First-principles data

Ca3YRh8 (R3m) by r2SCAN → elastic constant (C11) 227 GPa, elastic constant (C12) 106 GPa, elastic constant (C13) 99.5 GPa, elastic constant (C33) 236 GPa, elastic constant (C44) 52.0 GPa, elastic constant (C14) -10.6 GPa
La4SnCBi (Cmcm) by r2SCAN → states at the Fermi level per eV per atom of its element (La 5d) 0.70, states at the Fermi level per eV per atom of its element (La 4f) 0.080, states at the Fermi level per eV per atom of its element (Sn 5s) 0.007, states at the Fermi level per eV per atom of its element (Sn 5p) 0.14, states at the Fermi level per eV per atom of its element (C 2p) 0.082, states at the Fermi level per eV per atom of its element (Bi 6s) 0.006
RhPt9Ga2 (P4/mmm) by r2SCAN → elastic constant (C11) 312 GPa, elastic constant (C12) 219 GPa, elastic constant (C13) 207 GPa, elastic constant (C33) 324 GPa, elastic constant (C44) 75.8 GPa, elastic constant (C66) 81.3 GPa
YbNi4Ga (Cmmm) by r2SCAN → sizes of spin moments (with spin-orbit coupling, Yb) 0.31 μB
C11H8Cl4N3ORe (P-1) by r2SCAN+rVV10 → electron density of states mass 5.8 m_e, effective density of conduction states at 300 K 3.5e+20 per cm³, distance to the next conduction band 0.05 eV, hole mass 9.5 m_e, hole density of states mass 7.9 m_e, effective density of valence states at 300 K 5.6e+20 per cm³
W2Fe3Co (P6_3/mmc) by r2SCAN → states at the Fermi level 0.76 per eV per atom
Mg2AlGe (P21/m) by r2SCAN → absorption of a small sphere in water (400 to 700 nm) 7.6 μm²/μm³, absorption of a small sphere in water (700 to 1350 nm) 3.4 μm²/μm³
K2AgSb (Cmcm) by r2SCAN+rVV10 → bulk over shear modulus 2.01, longitudinal sound speed 3.02 km/s, transverse sound speed 1.65 km/s, mean sound speed 1.84 km/s, Debye temperature 171 K, minimum lattice thermal conductivity 0.34 W/(m K)